Within r2SCAN meta-GGA, CoNiW2As4 (P-3m1) (remark: without LO-TO splitting) is found to have a highest zone-center phonon of 273 cm-1.
Within EAM (force field), Ta10MoW (C2/m) (remark: without LO-TO splitting) is found to have a highest zone-center phonon of 201 cm-1.
Within MACE-MPA-0 (machine-learned potential), K₂AcScSe₄ (P2/m) (remark: without LO-TO splitting) is found to have a highest zone-center phonon of 207 cm-1.
Within r2SCAN meta-GGA, RbMgSbI6 (P312) (at 8 GPa) (remark: without LO-TO splitting) is found to have a highest zone-center phonon of 276 cm-1.
TiNbGe (P4/nmm) was studied in DFT (PBEsol) (remark: without LO-TO splitting), where its highest zone-center phonon equals 378 cm-1.
Within DFT (PBEsol), InAl₄As₃P₂ (Imm2) (remark: without LO-TO splitting) is found to have a highest zone-center phonon of 425 cm-1.
Within PET-OMAD-S (machine-learned potential), BaCdO₂ (R3̄m) (remark: without LO-TO splitting) is found to have a highest zone-center phonon of 397 cm-1.
Within HSE12s, EuTi2Ir2 (I4/mmm) (remark: without LO-TO splitting) is found to have a highest zone-center phonon of 289 cm-1.
Within MACE-MPA-0+D3(BJ) (machine-learned potential), SOCl₂ (P2₁/m) (P = 4 GPa) (remark: without LO-TO splitting) is found to have a highest zone-center phonon of 1200 cm-1.
ScB₃As₄ (P4̄m2) was studied in PET-MAD-S 1.6 (machine-learned potential) (remark: without LO-TO splitting), where its highest zone-center phonon equals 703 cm-1.
Within HSE06 hybrid DFT, Cd7S4TeSe2 (Cm) (remark: without LO-TO splitting) is found to have a highest zone-center phonon of 285 cm-1.
Within r2SCAN meta-GGA, wurtzite-stannite Cu₂CdSiS₄ (P = 10 GPa) (remark: without LO-TO splitting) is found to have a highest zone-center phonon of 579 cm-1.
CeZn₂GaAl (Imm2) was studied in PET-OMat-S (machine-learned potential) (remark: without LO-TO splitting), where its highest zone-center phonon equals 270 cm-1.
Within DFT (PBEsol), In₂SnS (I4̄2d) (+0.75% biaxial strain parallel to (001)) (remark: without LO-TO splitting) is found to have a highest zone-center phonon of 225 cm-1.
Within MACE-MPA-0 (machine-learned potential), YCdInO₄ (R3m) (remark: without LO-TO splitting) is found to have a highest zone-center phonon of 582 cm-1.
Within r²SCAN+D3(BJ), RhBr3 (C2/m) (remark: without LO-TO splitting) is found to have a highest zone-center phonon of 257 cm-1.